## VCo5Ga6 (space group Immm)
PET-OMat-S (machine-learned potential) results
lowest zone-centre optic mode frequency (negative when imaginary): 81.58 1/cm

## Cs2KIrO6 (space group Fm-3m)
DFT (r2SCAN) results
νH: 0.280
longitudinal sound speed in the polycrystalline material: 3.577 km/s
polycrystalline transverse sound velocity: 1.977 km/s
ΘD (elastic): 249.1 K

## cubic MoC (space group Fm-3m)
PBEsol+DMFT results
highest long-lived on-site d-electron moment in the paramagnetic (PM) phase: 0.102 Bohr magnetons
largest instantaneous d-electron local moment: 1.734 Bohr magnetons
quasiparticle mass enhancement: 1.108

## Sn7SiC4 (space group P3m1)
DFT (LDA) results
remark: doubtful: it includes the strain energy of another functional's geometry
E_f: 0.68 eV/atom

## MgZn3Po4 (space group P-43m)
DFT (PBEsol) results
E_f: -0.24 eV/atom

## Hf2SnV2S10 (space group P-3m1)
rVV10 results
cell volume per atom: 21.1 Å3/atom

## La3YSc2O9 (space group P3m1)
HSEsol results
calculated smallest direct gap: 4.994 eV

## C3H7PO2 (space group P-1), 3 GPa
HSE06+D3 results
calculated smallest direct gap: 5.337 eV
hole eff. mass (directional harmonic avg.): 1.758 mₑ

## Mg3Pb3Se5Te (space group P3m1)
hybrid DFT (HSE06) results
electron effective mass m*: 0.62 mₑ

## Ga5N4As (space group R3m)
hybrid DFT (HSE06) results
average DOS within approximately ±0.2 eV of the Fermi level: 0.036 states/eV per atom

## scandium disilicide (ScSi2) (space group Fm-3m)
sX-LDA results
calculated electronic band gap: 0.00 eV

## wolframite-type gallium tantalate
DFT (PBEsol) results
median photon energy of the optical transitions: 7.678 eV

## W2SnS6 (space group P3m1)
r2SCAN+D3(BJ) results
cell volume per atom: 19.4 Å3/atom

## PdCo3GeSi3 (space group R3), 20 GPa
MS-B86bl results
cell volume per atom: 10.9 Å3/atom

## HfZrTi2V2Ru2 (space group P-4m2), lattice parameters set to HfZrTi2Mn2Ru2 values
rVV10 results
net magnetization: 0.32 μ_B/atom

## Zr2Ir2Cu (space group C2/c)
DFT (PBEsol) results
remark: without LO-TO splitting
ω_max(Γ): 253 1/cm